First-principles data

## Ni2O3 (No. 12)
HSE06 results
atomic volume: 10 Å³/atom

## Sb5Se5S2 (No. 12)
r2SCAN+rVV10 results
atomic volume: 27 Å³/atom

## Zr2Nb3Cd5 (Amm2)
r²SCAN results
atomic volume: 21 Å³/atom

## Li4IrH5 (I4/m)
r²SCAN results
atomic volume: 8 Å³/atom